DFT results

Calculations on a neutral vacant sulfur site (site 4 of 7) in Mo<sub>4</sub>S<sub>7</sub>Te (space group Cm) (24-atom cell, from the pure elements) with r2SCAN+D3(BJ) yield a defect formation enthalpy ΔH<sub>f</sub> of 3.3 eV.
Calculations on RhIr<sub>3</sub>Cr<sub>12</sub> (space group Fm-3) with DFT (PBEsol) yield a density of states N(E) averaged over approximately E<sub>F</sub> ± 0.4 eV of 1.373 states/eV per atom and a mixing energy relative to Cr<sub>3</sub>Ir and Cr<sub>3</sub>Rh in the Pm-3n structure of -0.544 meV per atom.
Calculations on Ga<sub>2</sub>AlZn<sub>3</sub>Au<sub>6</sub>Sr<sub>3</sub> (space group F222) with DFT (PBEsol) yield an enthalpy of formation of -0.6 eV/atom.
Calculations on a tellurium-for-bromine substitution in BiAgCs<sub>2</sub>Br<sub>6</sub> (space group I4/mmm) (1 in 18) with MACE-MPA-0 (machine-learned potential) yield a substitution energy E<sub>sub</sub> of 2.2 eV.
Calculations on a neutral gold antisite on the lanthanum site in Ga<sub>4</sub>AuRh<sub>3</sub>La<sub>2</sub> (space group P-4m2) (30-atom cell) with SG4 yield a density of states N(E) averaged over approximately E<sub>F</sub> ± 0.4 eV of 0.645 states/eV per atom.
Calculations on Zr substituting for Sc (12-fold site) in Sc3Zn9Al2 (space group C2/m) (1 in 6) with PET-MAD-S 1.6 (machine-learned potential) yield a substitution energy E<sub>sub</sub> of 0.2 eV.
Calculations on Mn substituting for Ti (3-fold site) in Hf2Ti3N4 (space group P-3m1) (1 in 12) with r2SCAN+rVV10 (remark: doubtful) yield a net μ<sub>spin</sub> per cell of 1.829 μB.
With rSCAN, we obtain for a neutral H vacancy in monoclinic NaOH (space group P21/m) (24-atom cell) a net μ<sub>spin</sub> per cell of 1 μB and a maximum site-projected spin moment of 0.721 μB.
With DFT (r2SCAN), we obtain for the (11-20) AuPd<sub>2</sub>Si<sub>4</sub> surface (space group R-3m) (9.7 Å film) a specific surface energy of 0.9 J/m^2.
Calculations on the (110) surface of TiV4Pt5 (space group P4/mmm) (7.6 Å film) with optB88-vdW yield a density of states N(E) averaged over approximately E<sub>F</sub> ± 0.2 eV of 1.296 states/eV per atom.
Calculations on the (100) Au<sub>2</sub>SrP surface (space group I-4m2) (6.5 Å film) with SevenNet-0 (machine-learned potential) yield a specific surface energy of 0.5 J/m^2.
Calculations on SnPb<sub>4</sub>S<sub>2</sub>Se<sub>3</sub> (space group Cm) with DFT (PBEsol) (remark: doubtful: it relaxed to a cell whose proportions differ from the given one's by over 8%) yield a lowest optical-branch frequency at the BZ center (negative for an imaginary mode) of 32.09 cm-1.
With r2SCAN+rVV10, we obtain for an iodine-for-sulfur substitution in 2H-NbS<sub>2</sub> (1 in 16) (remark: doubtful: the cells may differ in a second way, such as a distortion that only some of them made, so their differences needn't come from the stated change) a density of states N(E) averaged over approximately E<sub>F</sub> ± 0.4 eV of 0.537 states/eV per atom.
Calculations on a thin film exposing the (100) face of NiCoLaP<sub>2</sub> (about 8 Å thick, with Sc for the outermost La) with hybrid DFT (HSE06) yield a work function of 4.5 eV.
Calculations on SrWO4 (space group P2/c) with DFT (PBEsol) yield a cell length a of 5.385 Å, a b lattice parameter of 5.773 Å, a unit-cell parameter c of 5.328 Å, a mass per unit volume of 6.754 g/cm^3, an average nearest-neighbor distance ⟨d<sub>NN</sub>⟩ of 1.941 Å and a conventional unit cell angle β of 95.26 deg. In the lab, SrWO4 (scheelite, I41/a) shows a density of 6.354 g/cm³.
With DFT (PBEsol), we obtain for CoIr<sub>2</sub>Sc (space group C2/m) a bulk modulus of 236 GPa.
With r2SCAN+SOC, we obtain for InCu<sub>3</sub>Au (space group Imma) (remark: doubtful: it includes the strain energy of another functional's geometry) an enthalpy of formation of 0.0 eV/atom.
With optPBE-vdW, we obtain for the (010) surface of Ti4Mo3 (space group Cm) (6.3 Å film) a work function of 3.9 eV.
With hybrid DFT (HSE06), we obtain for a neutral tin antisite on the silicon site (site 1 of 2) in Sn<sub>3</sub>Si<sub>2</sub> (space group Imma) (30-atom cell) a density of states N(E) averaged over approximately E<sub>F</sub> ± 0.4 eV of 0.038 states/eV per atom.
With DFT (PBEsol), we obtain for the point defect Ta_Nb in monoclinic Al₉NbTiW (space group #8) (sublattice concentration 1/5) a substitution energy E<sub>sub</sub> of 0.4 eV.
Calculations on the (110) surface of Zr8N2O3 (space group C2/m) (16.4 Å film) with DFT (r2SCAN) yield a density of states N(E) averaged over approximately E<sub>F</sub> ± 0.2 eV of 0.553 states/eV per atom.
With r2SCAN+SOC, we obtain for a tin-for-zirconium substitution in Ag<sub>3</sub>Zr<sub>3</sub>S<sub>8</sub> (space group R-3m) (1 in 6) (remark: doubtful: the cells may differ in a second way, such as a distortion that only some of them made, so their differences needn't come from the stated change) a density of states N(E) averaged over approximately E<sub>F</sub> ± 0.4 eV of 0.222 states/eV per atom.
Calculations on a nickel-for-chromium substitution (site 1 of 2) in CrCaF<sub>5</sub> (space group C2/m) (1 in 4) with hybrid DFT (HSE06) (remark: doubtful: it includes the strain energy of another functional's geometry) yield a substitution energy E<sub>sub</sub> of 4.8 eV.
With DFT (PBEsol), we obtain for the (110) surface of Hf5Co4Zn (space group P4/mmm) (6.7 Å film) a work function of 4.1 eV.
Calculations on the (100) ZnNiRh<sub>4</sub> surface (space group C2/m) (13.0 Å film) with DFT (r2SCAN) yield a work function of 5.0 eV.
Calculations on SbSeO (space group C2) with rVV10 yield an electron effective mass of 0.41 m_0.
With DFT (PBEsol), we obtain for Ba4Fe3PbO12 (space group Im-3m) a density of states N(E) averaged over approximately E<sub>F</sub> ± 0.4 eV of 0.252 states/eV per atom and a maximum site-projected spin moment of 2.915 μB.
Calculations on an antimony-for-tungsten substitution (site 2 of 4) in W<sub>2</sub>STe<sub>3</sub> (space group Pm) (25% Sb) with r2SCAN+D3(BJ) yield a density of states N(E) averaged over approximately E<sub>F</sub> ± 0.4 eV of 0.370 states/eV per atom.
With HISS+SOC, we obtain for the (11-20) Hg<sub>3</sub>MgS<sub>3</sub>Se surface (space group R3m) (4.2 Å film) a theoretical lowest direct bandgap of 2.797 eV.
Calculations on a potassium-for-barium substitution in MoHfBa<sub>2</sub>O<sub>6</sub> (space group Fm-3m) (1 in 8) with DFT (r2SCAN) yield a cell length a of 8.215 Å, an average distance from the dopant site to its 12 nearest neighbors of 2.934 Å and an atomic volume change ΔΩ/Ω<sub>0</sub> of -1.039 %.
With DFT (r2SCAN), we obtain for SnGe3Si10 (space group Cm) a cell length a of 28.10 Å, a b lattice parameter of 3.935 Å and a unit-cell parameter c of 5.565 Å.
With hybrid DFT (HSE06), we obtain for CuTi<sub>4</sub>Te<sub>8</sub> (space group F-43m) a density of states N(E) averaged over approximately E<sub>F</sub> ± 0.4 eV of 0.475 states/eV per atom.